Calculated properties

Formula & Case & Theory & Remark & Isotropic part of the ⁷⁵As hyperfine interaction [MHz] & ⁷⁵As anisotropic hyperfine constant b (A∥ = a + 2b) [MHz] \\
\hline
zincblende GaAs & tellurium-vacancy pair (Te(As)–Vac(Ga)), charge -1, spin 1/2, about Cs symmetry, nucleus: As with 4 Ga at 2.45 to 2.47 Å, 4.05 Å from the atom with the most spin & DD-PBE0 on HSE06 geometries & sensitive to the k-mesh; the isotropic part lacks core polarization & 13.0 & 14.4 \\